Computed values

According to MACE-MPA-0 (machine-learned potential), HfMo5CN5 (P3m1) has an enthalpy of formation of -0.4 eV per atom.

At the PBE+D3(BJ) level, BeAl (P-6m2) (at 8 GPa) shows a density of electronic states g(E) within roughly 0.2 eV on either side of the Fermi level of 0.384 states/eV per atom.

At the PET-OMat-S+D3(BJ) (machine-learned potential) level, Ta2NbAsO10 (Amm2) shows an average volume per atom of 16 Å3/atom.

At the GGA-PBE level, ordered NiPtGe0.5Si1.5 (Pm) (on the lattice of Ir2Pt2GeSi3) shows a mean nearest-neighbor separation of 2.394 Å and a mean bond length between the Ni site and its 10 nearest neighbours of 2.632 Å.